InGaTe5 (space group I-4) was studied in r²SCAN, where its density equals 5.63 g/cm^3, its ΔE vs. competing phases equals 5 meV/atom and its E_coh per atom equals 2.67 eV atom⁻¹.
NbNaTe2 (space group P63/mmc) was studied in r2SCAN+rVV10, where its density equals 6.14 g/cm^3, its ΔE vs. competing phases equals 21 meV/atom and its E_coh per atom equals 3.96 eV atom⁻¹.
Within PBEsol, AlRe4Mo3 (space group Im-3m) is found to have a density of 14.94 g/cm^3, a ΔE vs. competing phases of 126 meV/atom and a Fermi-level density of states of 0.48 per eV per atom.
Within r²SCAN, WAs6O12 (space group R-3) is found to have a density of 4.68 g/cm^3, a ΔE vs. competing phases of 103 meV/atom and an E_coh per atom of 4.50 eV atom⁻¹.
ThCeBa2As4 (space group Imma) was studied in r2SCAN+rVV10, where its density equals 6.30 g/cm^3, its ΔE vs. competing phases equals 22 meV/atom and its E_coh per atom equals 4.95 eV atom⁻¹.
Within r2SCAN+U, Pd3CuO4 (space group P2/m) is found to have a density of 7.84 g/cm^3, a ΔE vs. competing phases of 134 meV/atom and a Fermi-level density of states of 0.12 per eV per atom.
Within r²SCAN, NaH (sodium hydride) (space group F-43m) is found to have a density of 1.14 g/cm^3, a ΔE vs. competing phases of 69 meV/atom and an E_coh per atom of 1.93 eV atom⁻¹. Experiment gives NaH (Fm-3m) a cohesive energy of 1.99 eV per atom (atomization energy per formula unit). Experiment gives NaH (rock-salt, Fm-3m) a density of 1.36 g/cm³.
Within r²SCAN, Cs4NbInP4 (space group P21212) is found to have a density of 4.08 g/cm^3, a ΔE vs. competing phases of -4 meV/atom and an E_coh per atom of 3.17 eV atom⁻¹.
GaMg6Si2 (space group P-3m1) was studied in r²SCAN, where its density equals 2.33 g/cm^3, its ΔE vs. competing phases equals 25 meV/atom, its E_coh per atom equals 2.66 eV atom⁻¹ and its Fermi-level density of states equals 0.22 per eV per atom.
Within r2SCAN+U, P2-sodium cobalt oxide (space group P63/mmc) is found to have a density of 5.06 g/cm^3 and a ΔE vs. competing phases of 13 meV/atom.
Within r²SCAN, Ca7Si3O (space group Cmcm) is found to have a density of 2.22 g/cm^3, a ΔE vs. competing phases of 120 meV/atom and an E_coh per atom of 3.78 eV atom⁻¹.
Within r2SCAN+U, AlBe3CuO5 (space group P3m1) is found to have a density of 4.10 g/cm^3 and a ΔE vs. competing phases of 5 meV/atom.
Within r²SCAN, Mg3BeS4 (space group P-43m) is found to have a density of 2.14 g/cm^3, a ΔE vs. competing phases of 78 meV/atom and an E_coh per atom of 4.08 eV atom⁻¹.
Y4C3Br4 (space group P-1) was studied in r2SCAN+D4, where its density equals 4.60 g/cm^3 and its Fermi-level density of states equals 0.14 per eV per atom.
Sc4Y2O9 (space group P63cm) was studied in r²SCAN, where its density equals 4.31 g/cm^3, its ΔE vs. competing phases equals 59 meV/atom and its E_coh per atom equals 7.13 eV atom⁻¹.
Within r²SCAN, PdNa2H4 (space group P4/mmm) is found to have a density of 2.93 g/cm^3 and an E_coh per atom of 2.55 eV atom⁻¹.
trigonal zirconium(IV) molybdate (space group P-31c) was studied in r2SCAN+rVV10, where its density equals 4.05 g/cm^3, its ΔE vs. competing phases equals 29 meV/atom and its E_coh per atom equals 6.24 eV atom⁻¹. Measurements on ZrMo2O8 (phase not stated) find a density of 3.9 g/cm³.
Ga3N2O2F11 (space group C2/c) was studied in r2SCAN+rVV10, where its density equals 3.75 g/cm^3, its ΔE vs. competing phases equals -12 meV/atom and its E_coh per atom equals 4.04 eV atom⁻¹.
Within r²SCAN, NiHo2Ge6 (space group Cmce) (spin-unpolarized) is found to have a density of 8.17 g/cm^3 and a Fermi-level density of states of 0.207 per eV per atom.
MnNi3O7 (space group P-1) was studied in r²SCAN, where its density equals 5.76 g/cm^3, its ΔE vs. competing phases equals 69 meV/atom, its E_coh per atom equals 4.58 eV atom⁻¹ and its Fermi-level density of states equals 0.21 per eV per atom.
Within r²SCAN, AlCoB4 (space group Cmmm) (spin-unpolarized) is found to have a density of 4.40 g/cm^3, an E_coh per atom of 5.48 eV atom⁻¹ and a Fermi-level density of states of 0.284 per eV per atom.
Mo2NaRbO4 (space group R-3m) was studied in r2SCAN+U, where its density equals 5.71 g/cm^3 and its ΔE vs. competing phases equals 48 meV/atom.
Be12BC5 (space group P4/nmm) was studied in r²SCAN, where its density equals 2.39 g/cm^3, its ΔE vs. competing phases equals 28 meV/atom, its E_coh per atom equals 5.21 eV atom⁻¹ and its Fermi-level density of states equals 0.04 per eV per atom.
AuI (space group P4/nmm) was studied in optB86b-vdW, where its density equals 9.24 g/cm^3 and its ΔE vs. competing phases equals 148 meV/atom. When AuI (P42/ncm) is measured, the density is 8.25 g/cm³ (293 K, pycnometry).